Calculated properties

According to r2SCAN, Ni3PbSbS2 (R-3m) has a ρ_calc of 7.63 g/cm3, a formation energy with respect to competing phases of 70 meV/atom, a cohesion energy of 3.95 eV atom⁻¹ and a total DOS at the Fermi energy of 0.38 per eV per atom.
At the r2SCAN level, D0a TaNi3 shows a ρ_calc of 12.36 g/cm3, a cohesion energy of 5.82 eV atom⁻¹ and a total DOS at the Fermi energy of 0.59 per eV per atom.
At the PBE level, TiBi (P4/nmm) shows a ρ_calc of 8.36 g/cm3, a formation energy with respect to competing phases of 5 meV/atom, a cohesion energy of 4.09 eV atom⁻¹ and a total DOS at the Fermi energy of 0.74 per eV per atom.
According to r2SCAN, BaRh2Sn2 (P4/nmm) (without spin polarization) has a ρ_calc of 8.27 g/cm3, a cohesion energy of 4.53 eV atom⁻¹ and a total DOS at the Fermi energy of 0.675 per eV per atom.
At the r2SCAN+U level, NiVCl6 (R3) shows a ρ_calc of 2.80 g/cm3 and a formation energy with respect to competing phases of 18 meV/atom.
According to r2SCAN+rVV10, stibnite Sb2S3 (Pnma) has a ρ_calc of 4.56 g/cm3, a formation energy with respect to competing phases of -68 meV/atom and a cohesion energy of 3.28 eV atom⁻¹. In experiments on Sb2S3 (Pnma), the density is 4.63 g/cm³ (stibnite, calculated from X-ray cell) and the cohesive energy is 3.12 eV per atom (heats of formation).
At the PBE level, NaPt4B4 (I4/m) shows a ρ_calc of 11.48 g/cm3, a formation energy with respect to competing phases of 108 meV/atom, a cohesion energy of 5.56 eV atom⁻¹ and a total DOS at the Fermi energy of 0.32 per eV per atom.
At the r2SCAN level, CrIr3 (P6_3/mmc) shows a ρ_calc of 19.08 g/cm3, a formation energy with respect to competing phases of 41 meV/atom, a cohesion energy of 6.42 eV atom⁻¹ and a total DOS at the Fermi energy of 0.66 per eV per atom.
According to PBE, CsBaI3 (R-3) has a ρ_calc of 3.52 g/cm3, a formation energy with respect to competing phases of 5 meV/atom and a cohesion energy of 3.03 eV atom⁻¹. Experiment gives CsBaI3 (phase not stated) a density of 4.8 g/cm³ (single crystal, Eu-doped).
According to r2SCAN, CaLu2O4 (Pnma) has a ρ_calc of 8.20 g/cm3, a formation energy with respect to competing phases of 32 meV/atom and a cohesion energy of 6.80 eV atom⁻¹. In the lab, CaLu2O4 (Pnma) shows a density of 8.09 g/cm³ (CaFe2O4 type, single crystal, X-ray diffraction).
At the r2SCAN level, Y2Co3Ge5 (Ibam) shows a ρ_calc of 7.40 g/cm3, a formation energy with respect to competing phases of -6 meV/atom, a cohesion energy of 4.71 eV atom⁻¹ and a total DOS at the Fermi energy of 0.47 per eV per atom.
At the r2SCAN+rVV10 level, K5AgP2 (R-3m) shows a ρ_calc of 2.55 g/cm3, a formation energy with respect to competing phases of 4 meV/atom and a cohesion energy of 2.25 eV atom⁻¹.
At the r2SCAN level, MgCu2Be3 (P6/mmm) shows a ρ_calc of 4.36 g/cm3, a formation energy with respect to competing phases of 70 meV/atom, a cohesion energy of 3.55 eV atom⁻¹ and a total DOS at the Fermi energy of 0.26 per eV per atom.
At the PBE level, LaOsBr (P-3m1) shows a ρ_calc of 7.08 g/cm3, a cohesion energy of 5.68 eV atom⁻¹ and a total DOS at the Fermi energy of 0.46 per eV per atom.
According to r2SCAN, Sr2Lu2Hg3O8 (R-3m) has a ρ_calc of 7.97 g/cm3, a formation energy with respect to competing phases of 19 meV/atom and a cohesion energy of 4.73 eV atom⁻¹.
According to PBE, Ta7Ni (Pm-3) has a ρ_calc of 15.58 g/cm3, a formation energy with respect to competing phases of 92 meV/atom, a cohesion energy of 7.71 eV atom⁻¹ and a total DOS at the Fermi energy of 1.43 per eV per atom.
At the r2SCAN level, Li5CrMn3As4 (Cm) shows a ρ_calc of 4.16 g/cm3 and a cohesion energy of 3.14 eV atom⁻¹.
At the r2SCAN level, CuAuI2 (Cmme) shows a ρ_calc of 6.86 g/cm3, a formation energy with respect to competing phases of 37 meV/atom and a cohesion energy of 2.59 eV atom⁻¹.
According to PBE, MgAgAs-type LuAuSn has a ρ_calc of 11.03 g/cm3, a formation energy with respect to competing phases of -117 meV/atom, a cohesion energy of 4.25 eV atom⁻¹ and a total DOS at the Fermi energy of 0.07 per eV per atom.
According to r2SCAN, K5Ni2O6 (C2/m) has a ρ_calc of 3.10 g/cm3, a formation energy with respect to competing phases of 29 meV/atom and a cohesion energy of 3.66 eV atom⁻¹.
At the PBE level, Sr3La6Co2N9 (I4/mmm) shows a ρ_calc of 6.05 g/cm3, a formation energy with respect to competing phases of -5 meV/atom, a cohesion energy of 5.35 eV atom⁻¹ and a total DOS at the Fermi energy of 0.26 per eV per atom.
At the r2SCAN level, orthorhombic perovskite barium zirconium trisulfide shows a ρ_calc of 4.29 g/cm3, a formation energy with respect to competing phases of -26 meV/atom and a cohesion energy of 5.46 eV atom⁻¹.
At the r2SCAN level, Sr2GaRuO6 (P4/mcc) shows a ρ_calc of 6.17 g/cm3 and a cohesion energy of 5.25 eV atom⁻¹.
At the r2SCAN level, MnCoRhAs (F-43m) shows a ρ_calc of 9.14 g/cm3, a cohesion energy of 4.35 eV atom⁻¹ and a total DOS at the Fermi energy of 0.254 per eV per atom.
According to r2SCAN, diruthenium phosphide (Fm-3m) has a ρ_calc of 9.25 g/cm3, a cohesion energy of 5.69 eV atom⁻¹ and a total DOS at the Fermi energy of 1.20 per eV per atom. Experimentally, Ru2P (Pnma) has a density of 9.855 g/cm³ (x-ray).
At the r2SCAN+rVV10 level, enargite-type copper(I) tetrathiophosphate shows a ρ_calc of 4.29 g/cm3, a formation energy with respect to competing phases of -70 meV/atom and a cohesion energy of 3.91 eV atom⁻¹.
According to r2SCAN, LiLaCdAs2 (P3m1) has a ρ_calc of 5.63 g/cm3, a formation energy with respect to competing phases of -4 meV/atom and a cohesion energy of 3.56 eV atom⁻¹.
According to PBE, Ti2BO4 (Fd-3m) has a ρ_calc of 4.62 g/cm3, a formation energy with respect to competing phases of 180 meV/atom, a cohesion energy of 6.71 eV atom⁻¹ and a total DOS at the Fermi energy of 0.55 per eV per atom.
At the r2SCAN level, U2V (P6/mmm) shows a ρ_calc of 17.11 g/cm3, a formation energy with respect to competing phases of -89 meV/atom, a cohesion energy of 5.29 eV atom⁻¹ and a total DOS at the Fermi energy of 1.10 per eV per atom.
At the r2SCAN+rVV10 level, Cs2Ag3InTe4 (P42/mcm) shows a ρ_calc of 6.15 g/cm3 and a cohesion energy of 3.02 eV atom⁻¹.
According to PBE, HgF2 (P4/nmm) has a ρ_calc of 9.05 g/cm3, a formation energy with respect to competing phases of 52 meV/atom and a cohesion energy of 2.18 eV atom⁻¹. As measured, HgF2 (Fm-3m) has a cohesive energy of 2.25 eV per atom (heats of formation).
At the PBE level, Cs9GdTe8 (I-4) shows a ρ_calc of 3.74 g/cm3, a formation energy with respect to competing phases of 68 meV/atom and a cohesion energy of 2.63 eV atom⁻¹.